scalar-relativistic r2SCAN gives the isolated neutral As–Mo diatomic system (lowest-lying state found, rV(r)/(Z_1Z_2) in atomic units) (remark: not checked against measurements) a V(r)/[Z₁Z₂e²/(4πε₀r)] at a separation of 0.3 Å of 0.131, a V(r)/[Z₁Z₂e²/(4πε₀r)] at a separation of 0.35 Å of 0.103, a V(r)/[Z₁Z₂e²/(4πε₀r)] at a separation of 0.4 Å of 0.0815, a V(r)/[Z₁Z₂e²/(4πε₀r)] at a separation of 0.45 Å of 0.0662, a V(r)/[Z₁Z₂e²/(4πε₀r)] at a separation of 0.5 Å of 0.0539 and a V(r)/[Z₁Z₂e²/(4πε₀r)] at a separation of 0.6 Å of 0.0341.